First-principles data

| crystal | space group | case | method | remark | result |
|---|---|---|---|---|---|
| CO on Si(100)(2×1) with a single OH and a single H on each dimer, the OH groups aligned on one side of the row | - | not dissociated, surface concentration 0.85E14 cm-2 | ωB97M-V//r²SCAN+rVV10 | not checked against measurements; at best metastable, as a reacted form is lower in r2SCAN+rVV10 | adsorption energy (negative if bound) -0.20 eV |
| the gas-phase reaction Nb(OtBu)5 + NH3 → Nb(NH2)(OtBu)4 + tBuOH | - | - | PBE0-D3(BJ) | - | magnitude of the imaginary vibrational frequency at the first-order saddle point 644 1/cm; RTS(N-H) for bond breaking 1.399 Å; RTS(Nb-O) for bond breaking 2.279 Å; O-H distance of the forming bond at the TS 1.119 Å; Nb-N distance of the forming bond at the TS 2.200 Å |
| amorphous Si2N2O (1.7 NH2/nm², 3.4 OH/nm², 3.4 NH/nm²) | - | tetrakis(dimethylamido)hafnium adsorbed, 1.18 nm² supercell | optB88-vdW//r²SCAN+rVV10 | not checked against measurements; crowded by its periodic images; one patch of a glass that a learned potential made; the adsorbed molecule has a nearly broken bond; the slab has a lower form | molecular adsorption energy, E(surface + molecule) − E(surface) − E(molecule) -1.45 eV |
| m-hafnia | - | Si_{Hf}-C_{O} associate, charge +1, spin 1/2, on the O site with 4 Hf at a mean 2.20 Å, about C1 symmetry, nucleus: O with 3 Hf at 2.06 to 2.14 Å, 2.7 Å from the atom with the most spin | PBEsol on HSE06 geometries | this charge is never the stable one | isotropic hyperfine interaction with the oxygen-17 nucleus -14.9 MHz; electron–nuclear dipolar coupling constant T for ¹⁷O (A∥ = A_iso + 2T) -4.29 MHz; CQ(¹⁷O) -1.08 MHz; ∫(ρ↑ − ρ↓) dV over the atom's Voronoi cell 0.031 electrons |
| gas-phase reaction Rh(allyl)3 + NH3 → Rh(allyl)2(NH2) + propene | - | - | transition-state theory on PBE0-D3(BJ) | not checked against measurements; the barrier from the reactants' complex may be much higher | log10 of the pseudo-first-order rate constant in s⁻¹ at 100 Pa of co-reactant and 200 °C -12.3; log10 of the pseudo-first-order rate constant in s⁻¹ at 100 Pa of co-reactant and 300 °C -9.7; log10 of the pseudo-first-order rate constant in s⁻¹ at 100 Pa of co-reactant and 400 °C -7.8 |
| I⁻ formation from gas-phase SiH2BrI⁻ by neutral loss of SiH2Br | - | - | ωB97M-V//ωB97X-D3(BJ) | not checked against measurements | dissociation energy (T = 0 K) 1.09 eV |
| Co at the (10-12)[1-210] symmetric tilt boundary in hexagonal close-packed Ru | - | substitutional at Ru site, 1.46 solute atoms/nm² | DFT (PBEsol) | the functionals differ on the solute's moment | moment on the Co solute atom 0.00 μB |
| reaction NiCl* → Ni* + Cl* on Al/Ni-terminated NiAl(110) precovered with 7.5 Al(CH3) per nm² | - | surface cell area 0.94 nm² | harmonic transition-state theory on r²SCAN+rVV10//rev-vdW-DF2 | the same calculation in rev-vdW-DF2 missed its lab check on clean surfaces' barriers; the layer rearranges into a higher form than its reference, and a lower one may exist; an adsorbed state may be short-lived; the barrier may be too high, as the path starts above the reactants' lowest state; may be too fast, as any rise to the separated fragments isn't counted; a reactant or product has no intact minimum | log10(k1/s⁻¹), forward step, T = 200 °C 1.2; log10(k1/s⁻¹), forward step, T = 300 °C 3.2; log10(k1/s⁻¹), forward step, T = 400 °C 4.6 |
| CH3CH2O on Cu(111) | - | - | RPBE//rev-vdW-DF2 | the same calculation in rev-vdW-DF2 missed its lab check | formation energy (gas-phase references: CH4, H2O, H2) 2.38 eV |
| reaction Cu(hfac)(vtms)* + H* → Cu(vtms)* + Hhfac* on Al-terminated θ-CuAl2(001) | - | Hhfac: hexafluoroacetylacetone (enol), hfac: hexafluoroacetylacetonate, vtms: vinyltrimethylsilane, SiC5H12 | rev-vdW-DF2 | this method missed its lab check; only an estimate, as no saddle converged | transition-state energy relative to the separately adsorbed reactants 0.81 eV |
| O vacancy holding two H in amorphous In-Ga-Zn oxide (In:Ga:Zn = 3:1:1) | - | - | DD-PBE0 | a learned potential made the glass; not checked against measurements | standard deviation of the minimum single-jump activation energy across sites (H hopping among metals, charge 0) 0.31 eV; site-to-site standard deviation of the lowest single-hop barrier from two metal-bound H atoms to one metal-bound H and a hydroxyl group in charge state 0 0.39 eV |
| F interstitial in 1:1:2 (In:Ga:Zn) amorphous In-Ga-Zn oxide | - | site occupied as fluoride at defect charge -1, F lying 2.05 and 2.36 Å from two Zn cations and 2.53 Å from one In, electron chemical potential at the CBM, ½F2 reference state | HISS | a learned potential made the glass; not checked against measurements; one site in one model | energy required to form the defect in charge state -1 -3.65 eV |
| gas-phase reaction AuMe3(PEt3) → AuMe3 + PEt3 | - | - | r²SCAN-D4//PBE0-D3(BJ) | this method missed its lab check | bond-breaking enthalpy at 298 K 185.9 kJ mol⁻¹ |
| an isolated pair of neutral B and Ni atoms | - | lowest electronic state found, relative to the separate atoms | scalar-relativistic MP2 | not checked against measurements | V(r = 0.35 Å) 789.4 eV; V(r = 0.4 Å) 564.7 eV; V(r = 0.45 Å) 412.5 eV; V(r = 0.5 Å) 302.6 eV; V(r = 0.6 Å) 161.9 eV; V(r = 0.7 Å) 86.10 eV |
| reaction of Si(OH)2F–OSi(OH)3 (model compound for SiO2) with H3PO4 and the H3O⁺ ion that cleaves the Si–O linkage in water | - | 1 M pre-complexed etchant, +3 explicit H2O, associative route | LC-ωPBE-D3(BJ)/SMD//B3LYP-D4 | this method missed its lab check | G(product complex) − G(separated reactants) at 25 °C 26.1 kJ mol⁻¹ |
| sapphire (aluminum oxide) | - | N_{O} center, -1 charge state, 1 × 10²⁰ defects per cm³, excluding scattering by free carriers, isotropic average | r²SCAN + T-matrix and Boltzmann transport | this method missed its lab check on dopants that give free carriers; the defect's scattering is probably a little low | κph at 300 K for a 20 nm phonon-boundary scattering length 12.7 W/(m·K); κph at 300 K for a 100 nm phonon-boundary scattering length 21.6 W/(m·K); κph at 300 K for a 1000 nm phonon-boundary scattering length 32.2 W/(m·K) |
| O vacancy near the SiO2/Si0.75Ge0.25(110) interface, with Si0.75Ge0.25 strained to Si | - | site in the amorphous SiO2 film, 0.9 Å off interface 2, CN = 2 (Si) | TASK | one site in one model; shallow levels aren't counted | thermodynamically stable charge state for all Fermi levels in the Si0.75Ge0.25 gap 0.00 e |
| amorphous GaZnO_x (Ga/Zn = 2/1) | - | Zn atom (bonded to 3 O and 1 H; to 4 O without the defect; 1.80 Å from the defect) at interstitial H (charge -1; as H on metal; nearest metals Ga at 1.6 Å, Zn at 1.8 Å, Ga at 2.9 Å, Ga at 3.2 Å and Zn at 3.2 Å) | r2SCAN meta-GGA | not checked against measurements; a learned potential made the glass; usually not the lowest form at this charge; includes a lasting rearrangement of the glass; without the cell's charged background, about 0.2 eV higher per unit of positive charge; with the core hole its sign may differ | initial-state Zn 1s core-level binding energy shift relative to the Zn average in the defect-free film 0.78 eV; Zn 1s BE shift (initial state only, same atom, defective minus pristine) 0.65 eV |
| hydrogenated amorphous silicon nitride (SiN:H) with 20% H (modelled as Si44N62H26) | - | one NH3 molecule, at one cell's bottleneck, in a ring of 6 Si and 6 N atoms, centred 2.03 Å from the nearest atom of the undisturbed glass, closest contact H to N 1.49 Å | rev-vdW-DF2 on r²SCAN+rVV10 geometries | not checked against measurements; the glass is a bond-switching model; for the intact gas, which may also react with the glass; a lower path may be missing | permeation barrier (highest point on the lowest-barrier path through the glass, relative to the free gas) 1.77 eV; diffusion activation energy ED (maximum along the most favourable pathway through the glass, measured from the most stable site) 2.45 eV |
| bcc W(110) / D022 Al3Ti(112) junction | - | layers bottom-up, 12:3 surface cells, max. strain 1.1%, close-packed directions parallel | PBEsol + SOC + Landauer transport | the same calculation in r2SCAN missed its lab check on sharp joins of pure metals; an idealized interface | ASR (area-specific resistance) 2.25 fΩ m²; mean electron reflection probability for incidence from the lower W 66.2 %; mean reflection probability, electrons incident from upper Al3Ti 49.7 %; areal Landauer conductance 0.2577 ×10¹⁵ S/m² |
| C2H6(ads) → C2H5(ads) + H(ads) on the Rh(111) surface | - | - | harmonic transition-state theory on r²SCAN+rVV10//rev-vdW-DF2 | the same calculation in rev-vdW-DF2 missed its lab check on barriers; the slab's lower magnetic state isn't used | log10(k1/s⁻¹), forward step, T = 200 °C 7.5; log10(k1/s⁻¹), forward step, T = 300 °C 8.3; log10(k1/s⁻¹), forward step, T = 400 °C 8.8; log10 kb (s⁻¹ per site, unit coverages) at 300 °C 7.7; log10 of the reaction probability per gas-surface collision at 300 °C -2.4 |
| solid Al(C9H11F6N2O)(Me)2 (C9H11F6N2O has SMILES CN(C)CCN=C(C=C([O-])C(F)(F)F)C(F)(F)F) | - | molecular crystal, space group P21/c, 4 formula units per primitive cell, hypothetical packing copied from the In analogue, an ordered model of a disordered crystal | rev-vdW-DF2 | this method missed its lab check on differences between like compounds | ΔE_ZPE (gas minus crystal) -4.6 kJ mol⁻¹ |
| polar orthorhombic ZrO2 whose cation sites are 3.12% Al and 3.12% Y, with 1.56% of the O sites vacant to compensate | - | fully relaxed, one Zr30AlYO63 special quasirandom structure (SQS), single-domain, x_1 along the long axis and x_3 along P, with P referenced to fluorite | r2SCAN meta-GGA | not checked against measurements | second-order elastic constant C11 310 GPa; second-order elastic constant C22 374 GPa; second-order elastic constant C33 375 GPa; second-order elastic constant C23 126 GPa; second-order elastic constant C13 93 GPa; second-order elastic constant C12 123 GPa |
| atomic oxygen adsorbed on the Al–Ir-terminated (110) surface of IrAl | - | weakest-bound of 5 O_ads per cell (9.8 nm⁻²), lowest-energy site, the rest coadsorbed | rev-vdW-DF2 | - | ν_min(O) (lowest of 3 modes, fixed host) 196 1/cm; intermediate frequency among the three frozen-host vibrational modes of the oxygen atom 440 1/cm; frozen-host frequency of the hardest of the three vibrational modes of the oxygen atom 611 1/cm |
| unsupported orthorhombic TiO2(110) film (α-PbO2 type, Pbcn, 2 cation layers) | - | indices defined for lattice constants 4.5, 5.5, 4.9 Å, nothing adsorbed | PBEsol on r²SCAN+rVV10 geometries | not checked against measurements; these methods wrongly put other TiO2 phases below rutile | total energy referenced to the bulk rutile structure (space group P42/mnm) 448.9 meV per cation; ΔE_bulk of the parent crystal vs. rutile (P42/mnm) -23.0 meV per cation |
| SiC/Ir(100) interface with fcc Ir and a thin melt-quenched SiC layer | - | 44×10¹⁴ atoms/cm² in the layer, 2-sample average, 118 Å² lateral cell | r²SCAN + Boltzmann transport | this method missed its lab check; a learned potential made the layer | diffuse scattering fraction 1 - p (0 for specular scattering) 0.711; surface-scattering contribution to the resistivity–thickness product per surface, thick-film limit 5.27 μΩ cm nm |
| In-Ga-Zn oxide (amorphous, 1:3:2 metal atomic ratio) | - | Ga atom (bonded to 4 O; 3.24 Å from the defect) at an O vacancy holding one H (charge -1; as H on metal; the missing O was bonded to 2 Ga and 1 Zn; nearest metals Zn at 1.2 Å, Ga at 1.8 Å, Ga at 2.2 Å, Zn at 3.1 Å and Zn at 3.6 Å) | r2SCAN meta-GGA | not checked against measurements; a learned potential made the glass; metals trap two of the electrons, and in HSE06 such forms are almost never as stable as charge +1; includes a lasting rearrangement of the glass; without the cell's charged background, about 0.2 eV higher per unit of positive charge; with the core hole its sign may differ | initial-state Ga 1s core-level binding energy shift relative to the Ga average in the defect-free film -0.10 eV; Ga 1s BE shift (initial state only, same atom, defective minus pristine) 0.05 eV |
| MeCHO adsorbed on diamond(100)-(2×1), with one H on each dimer atom | - | coverage 0.99 per nm², intact | r²SCAN+rVV10 | - | E_def,surf 0.00 eV; adsorbate deformation energy 0.00 eV; interaction energy of the deformed adsorbate and surface -0.26 eV; nonlocal dispersion contribution to the adsorption energy -0.18 eV |
| amorphous Si3N4 with 4.3 NH2 and 4.3 NH per 100 Å² of surface | - | reaction N-H* + MoO2Cl2 → N-MoO2Cl* + HCl at a full inhibitor layer of 2,2,6,6-tetramethyl-3,5-heptanedione (enol) (bound by Hthd + NH2* → C11H19O2* + NH3; 1.7 per nm²), less one molecule per cell,, 1.16 nm² surface unit cell, gas-phase pressure of 10 Pa | transition-state theory on r²SCAN+rVV10 | not checked against measurements; its edge-sharing tetrahedra may be unusually reactive; one patch of a glass that a learned potential made; the reference layer relaxed to a lower form; the slab has a lower form; with estimated vibrations | common logarithm of k_des in s⁻¹ for the volatile product at 400 °C 12.1; base-10 logarithm of the reactive sticking coefficient, 400 °C -4.1 |
| molybdenum | Im-3m, no. 229 | F_{i} center, p(HF) = p(H2) = 1 bar, assuming no compound formation | r²SCAN+rVV10 on rescaled r²SCAN geometries | not checked against measurements | log10 of the fluorine solubility (atoms per host atom) at 100 °C -60.7; log10 of the fluorine solubility (atoms per host atom) at 400 °C -35.5; log10 of the fluorine solubility (atoms per host atom) at 800 °C -23.8 |
| interstitial O2 molecule in amorphous In-Ga-Zn oxide (In:Ga:Zn = 2:1:1) | - | site next to a void, relaxing at q = 0 to triplet O2 with one O–Zn bond of 2.49 Å and no metal bond on the other O | HSE06 hybrid DFT | a learned potential made the glass; not checked against measurements, and a related check on crystals missed; one site in one model; includes a lasting rearrangement of the glass | correlation energy U 0.07 eV |
| amorphous InGaZnO4 of low density (4.75 g/cm³) | - | O atom (neighbours Zn at 1.96 Å (which has 4 O), Zn at 2.01 Å (4 O), Zn at 2.09 Å (4 O), In at 2.15 Å (3 O); 3.47 Å from the defect) at an O vacancy holding one H (charge 0; as H on metal; the missing O was bonded to 1 In, 1 Ga and 1 Zn; nearest metals In at 1.8 Å, Zn at 2.0 Å, Ga at 2.3 Å, In at 3.7 Å and Zn at 4.1 Å) | HSE06 on r²SCAN geometries | a learned potential made the glass; this form is never the stable one in HSE06 | l = 0 component of the spin population in the atom's PAW augmentation sphere 0.011 electrons; atomic p spin population (PAW sphere) 0.088 electrons |